Calculated properties

LC-ωPBE-D3(BJ)/SMD//B3LYP-D4 with no outer waters gives the aqueous conversion of [TiF3(OH)(H2O)2]⁻ (octahedral, doublet) to [TiF3(OH)(H2O)]⁻ (trigonal bipyramidal, doublet) (balanced by liquid water) (remark: not checked against measurements) a ΔG° at 25 °C of 1.7 kJ mol⁻¹.

HSE06 gives the carbon–oxygen complex (C_{B}–O_{N}) in cubic BN (F-43m) (charge +1, spin 1/2, about C3v symmetry, nucleus: C with 3 N at 1.44 Å, part of the defect and with the most spin) an A_iso(¹³C) of 207 MHz, an axial component b of the carbon-13 hyperfine tensor (A∥ = a + 2b) of 86.4 MHz, a Voronoi spin population of the atom of 0.687 electrons, a PAW-sphere s spin population of the atom of 0.044 electrons and a p-projected spin magnetization within the atom's PAW sphere of 0.453 electrons.

HSE06 predicts that the phosphorus–phosphorus complex (P_{Si}–P_{Si}) in hafnon (HfSiO4) (charge -1, spin 1/2, about C1 symmetry, nucleus: Si with 4 O at 1.61 to 1.63 Å, 5.48 Å from the atom with the most spin) (remark: this charge is never the stable one; the isotropic part lacks core polarization) has a weakest principal silicon-29 hyperfine coupling of -1.97 MHz, an intermediate-magnitude principal value of the ²⁹Si hyperfine tensor of -2.05 MHz and a largest-magnitude principal component of A(²⁹Si) of -2.66 MHz.

r2SCAN gives an O atom (bonded to 1 In and 3 Zn; to 4 Zn without the defect; 2.59 Å from the defect) at two interstitial H from a split H2 (charge 0; as one H on metal and a hydroxyl; the metals nearest to either H are Zn at 1.6 Å, Zn at 1.7 Å, Zn at 2.5 Å, Zn at 2.5 Å and In at 2.7 Å) in amorphous In-Zn mixed oxide with a molar In-to-Zn ratio of 1:3 (remark: such values missed their lab check; a learned potential made the glass; includes a lasting rearrangement of the glass) a ¹⁷O quadrupole coupling constant (C_Q) of 2.95 MHz and a quadrupole asymmetry parameter η of 0.62.

LAK on r2SCAN geometries gives an O atom (bonded to 1 In, 1 Ga and 1 Zn; 3.73 Å from the defect) at an O vacancy (charge +2; the missing O was bonded to 2 In and 2 Zn; nearest metals Zn at 2.2 Å, In at 2.2 Å, Zn at 2.6 Å, In at 2.6 Å and Ga at 3.3 Å) in amorphous In-Ga-Zn oxide (In:Ga:Zn = 5:1:6) (remark: such values missed their lab check; a learned potential made the glass) a ¹⁷O quadrupole coupling constant (C_Q) of 2.98 MHz.

r2SCAN predicts that an In atom (neighbours O at 2.08, 2.10, 2.12 and 2.14 Å; nearest metal Ga at 2.99 Å; 1.84 Å from the defect) at an O vacancy with one H 3.4 Å away (charge 0; as H on metal; the missing O was bonded to 3 In and 1 Zn; the metals nearest to the vacant site are Ga at 1.7 Å, In at 1.8 Å, In at 2.3 Å, Zn at 2.9 Å and In at 3.6 Å) in amorphous mixed oxide of indium, gallium and zinc in the atomic proportions 2:1:1 (remark: not checked against measurements; a learned potential made the glass; this method's Ga and In couplings were 30 to 70% too small in two measured radicals; the isotropic part lacks core polarization; this form is never the stable one in HSE06) has an isotropic hyperfine constant A_iso of ¹¹⁵In of 529 MHz, a ¹¹⁵In HFCC (smallest-magnitude principal component) of 504 MHz, a ¹¹⁵In hyperfine interaction along the principal axis of second-strongest coupling of 506 MHz and a strongest principal hyperfine coupling to the indium-115 nucleus of 577 MHz.

rev-vdW-DF2//r2SCAN+rVV10 predicts that the reaction O-GaEt2* + H2O2 → O-GaEt(OOH)* + C2H6 (co-reactant's ligand exchange; following O-H* + GaEt3 → O-GaEt2* + C2H6; the grafted Ga is bonded to one O and one OH of the surface) on low-cristobalite SiO2(101) carrying 4.9 single (Q³) SiOH groups per 100 Å² (simulation cell of area 1.63 nm²) (remark: not checked against measurements) has a reaction energy with reactants and products at infinite separation of -0.83 eV, a reaction energy from separated reactants to separated products at the most favorable site found of -1.10 eV, a ΔE_rxn from separated reactants to products still adsorbed on the surface of -0.90 eV and a desorption energy of the gaseous byproduct of 0.06 eV.

LDA gives polar Pca2₁ HfO2 containing In on 6.25% of cation sites together with compensating O-site vacancies on 1.56% of O sites ((111) film, +2% biaxial strain, Hf30In2O63 SQS cell, homogeneous polarization switching via Pbcm with O crossing the cation planes) (remark: not checked against measurements) a ferroelectric switching energy barrier of 197.8 meV per formula unit, a total energy change on polarization reversal with the dopant configuration frozen of 13.9 meV per formula unit and a spontaneous polarization P_s (half the switched charge along c) of 70.4 μC/cm².

r2SCAN gives S at the Ru(0001)/Ti(0001) coincidence interface (lowest-energy interstitial site, 1 solute atom per 1.01 nm², 16:13 surface-cell match, 13.9° rotation, Ti strains of 2.2% and 2.2%) (remark: not checked against measurements; an idealized interface, with no sites tried inside the Ti) a segregation energy relative to a substitutional site in bulk Ru (negative = favorable segregation) of -2.90 eV.

HSE06 predicts that Os on Al's site in α-Al2O3 (R-3c) (charge +2, spin 3/2, about C3 symmetry, nucleus: Os with 6 O at 1.91 to 1.96 Å, part of the defect and with the most spin) has a Voronoi spin population of the atom of 2.068 electrons, a PAW-sphere s spin population of the atom of 0.110 electrons, a p-projected spin magnetization within the atom's PAW sphere of 0.017 electrons, a d-orbital spin population in the atom's PAW sphere of 2.099 electrons and a f component of the site's PAW-sphere spin magnetisation of -0.021 electrons.

HSE06 on r2SCAN geometries gives an O atom (bonded to 2 In, 1 Ga and 1 Zn at 1.82 to 2.47 Å) in amorphous mixed oxide of indium, gallium and zinc in the atomic proportions 2:3:1 (quenched structure 6, no defects) (remark: such values missed their lab check; a learned potential made the glass; the sign means little, as η is near 1) a ¹⁷O quadrupole coupling constant (C_Q) of 2.94 MHz.

r2SCAN+rVV10 gives an isolated slab of 6 cation layers cleaved from bulk Fm-3m fluorite CeO2 parallel to (111) (La-doped on Ce sites in a 1×2 cell, 2 La and 1 O vacancy per 102 Å² cell, bare, dopants in the middle layers) (remark: not checked against measurements) a solution energy (taking up hexagonal La2O3 and giving off fluorite CeO2) of 0.265 eV per La and a size of the change in the vacuum-level discontinuity caused by doping of 0.12 eV.

r2SCAN+rVV10 predicts that a surface O atom (bonded to H and Ga, and to Ga of the adsorbate; 0.3 Å below the adsorbate-free surface's top heavy atom) beside the adsorbed product of the step O-GaEt2* + N2O → O-GaEt(OEt)* + N2 (earlier: GaEt3 binds at O-H and loses Et as C2H6) on hydroxylated β-Ga2O3(010), with 5.8 terminal OH and 5.8 bridging OH per nm² (coverage 0.73 per nm²) (remark: the product may have lower forms) has a r(O-H) of 0.97 Å, a r(O-Ga) of 1.97 Å and an oxygen–gallium bond distance to the adsorbate of 1.96 Å.

rev-vdW-DF2//r2SCAN+rVV10 gives RuCp2 adsorbed on hydroxylated monoclinic ZrO2(001), with 7.5 bridging OH per nm² (intact molecule, surface coverage 0.93 nm^-2) (remark: not checked against measurements) an E_ad (negative values indicate attraction to the surface) of -0.59 eV.

HSE06 on r2SCAN geometries gives an O atom (bonded to 1 Ga and 3 Zn; 3.75 Å from the defect) at an O vacancy (charge +2; the missing O was bonded to 2 Ga and 1 Zn; nearest metals Ga at 2.0 Å, Ga at 2.4 Å, Zn at 2.9 Å, Ga at 3.0 Å and Zn at 3.7 Å) in amorphous Ga-Zn oxide (Ga:Zn = 2:1) (remark: such values missed their lab check; a learned potential made the glass; includes a lasting rearrangement of the glass) a ¹⁷O quadrupole coupling constant (C_Q) of 2.86 MHz.

rev-vdW-DF2 gives a supported Pt_5 cluster on 1L PtSe2 (1T polytype) (not reacted with the substrate) (remark: the same calculation in r2SCAN+rVV10 missed its lab check; rests on an intact structure that is metastable against reacting with the surface) an energy difference between heaped or upright and flat-lying structures (former minus latter) of -0.66 eV.

r2SCAN+rVV10 predicts that an adsorbed magnesium cluster of 6 atoms on clean monoclinic HfO2(-111) (lowest-energy isomer identified, without surface reaction) (remark: this method missed its lab check; a larger cell may hold a lower, longer shape) has an excess energy per atom relative to the bulk metal of 0.52 eV, an average energy per atom needed to remove all atoms of the cluster from the surface to vacuum as free atoms of 1.30 eV, an energy required to break up into separate 4- and 2-atom clusters on the surface of 0.64 eV and an energy required to break up into separate 3- and 3-atom clusters on the surface of 0.24 eV.

r2SCAN gives polar Pca2₁ ZrO2 containing Sr on 6.25% of cation sites together with compensating O-site vacancies on 3.12% of O sites (epitaxially strained to the (001) plane of the polar phase at +2% biaxial strain, in its own lowest-energy orientation, single Zr30Sr2O62 SQS) (remark: not checked against measurements) a total energy difference with respect to the Pca2_1 ferroelectric film of -17.0 meV per formula unit.

optB86b-vdW on r2SCAN geometries predicts that ruthenium diffusion via vacancies in hexagonal Ti (P63/mmc) (replacing titanium, with a titanium-site vacancy as its partner) (remark: the same calculation in r2SCAN missed its lab check on differences between solutes; a lower path may be missing) has an activation energy of diffusion with equilibrium vacancies of 2.60 eV and an activation energy of diffusion at a fixed vacancy concentration of 0.42 eV.

PBE0-D3(BJ)//ωB97X-D3(BJ) predicts that the gas-phase dissociative ionization e⁻ + Zr(OMe)4(NCMe) → Zr(OMe)3(NCMe)⁺ + OCH3 + 2 e⁻ (NCMe: acetonitrile) (remark: not checked against measurements) has a thermochemical reaction threshold ΔE(0 K) of 8.55 eV.

r2SCAN gives a Zn atom (with a share of the trapped electrons; neighbours O at 2.05, 2.14 and 2.26 Å; nearest metal Zn at 2.42 Å; 4.21 Å from the defect) at an O vacancy holding one H (charge -1; as H on metal; the missing O was bonded to 1 Ga and 2 Zn; nearest metals Ga at 1.7 Å, Zn at 2.0 Å, Zn at 2.3 Å, Zn at 2.8 Å and Ga at 3.6 Å) in amorphous Ga-Zn mixed oxide with a molar Ga-to-Zn ratio of 1:1 (remark: such values missed their lab check; a learned potential made the glass; it may ionize in a larger cell; metals trap two of the electrons) a C_Q(⁶⁷Zn) of 26.2 MHz and a quadrupole asymmetry parameter η of 0.70.

r2SCAN-D4/SMD//B3LYP-D4 predicts that aqueous-phase rupture of the Hf–N linkage in HfF3-NHHf(OH)3, a molecular model of surface-oxidised hafnium nitride, by water alone (neat H₂O, hydrolytic route, 3 added explicit H₂O) (remark: this method missed its lab check; the metal has fewer neighbors than in many solids, so may react far more easily than its film; the metal may hold too few waters; ωB97M-V's barriers on metals are below measured ones; forms with a further bridge, which can be much lower, were left out) has a ΔG‡(25 °C, largest rise from reactants or any earlier minimum) of 57.2 kJ mol⁻¹ and a log10 k (Eyring, per bond, k in s⁻¹, 25 °C, pure water) of 2.8.

HSE06-D3(BJ)//r2SCAN+rVV10 gives the etch step (*N)3SiF + HF(g) + H2O(g) → (*N)2SiF2 + *NH + H2O(g) (HF breaking the Si-N back bond, with H2O as the proton's relay) on amorphous Si3N4 with 4.3 NH2 and 4.3 NH per nm² (at the Si that starts bonded to F at 1.61, N at 1.74, N at 1.74 and N at 1.75 Å, whose 1.74 Å bond breaks, 1.16 nm² cell) (remark: r2SCAN+rVV10 missed its lab check on barriers; a higher saddle may lie on the way; a lower path may exist; its edge-sharing tetrahedra may be unusually reactive; one patch of a glass that a learned potential made; one site of one small amorphous model; the surface is metastable, as it has a lower form) a forward barrier from the adsorbed state of 2.33 eV.

LAK on r2SCAN geometries predicts that a Zn atom (neighbours O at 1.94, 1.95 and 1.99 Å; H at 1.80 Å; nearest metal Zn at 2.92 Å; 1.8 Å from the defect) at an O vacancy holding one H (charge -1; as H on metal; the missing O was bonded to 2 In and 2 Zn; nearest metals Zn at 1.8 Å, In at 1.8 Å, Zn at 2.3 Å, In at 2.3 Å and Zn at 3.3 Å) in amorphous In-Zn mixed oxide with a molar In-to-Zn ratio of 2:1 (remark: such values missed their lab check; a learned potential made the glass; the structure isn't a minimum in HSE06; it may ionize in a larger cell; metals trap two of the electrons, and in HSE06 such forms are almost never as stable as charge +1) has a C_Q(⁶⁷Zn) of 31.7 MHz and a quadrupole asymmetry parameter η of 0.51.